r2SCAN on HSE06 geometries predicts that indium-site cobalt in bixbyite In2O3 (space group Ia-3) (charge -1, spin 3/2, on the In site with 6 O at a mean 2.19 Å, about C2 symmetry, nucleus: In with 6 O at 2.16 to 2.21 Å, 3.78 Å from the atom with the most spin, mean of 2 alike) has an indium-115 quadrupole coupling constant eQV_zz/h of 146 MHz and a net unpaired spin inside the atomic Voronoi polyhedron of 0.002 electrons.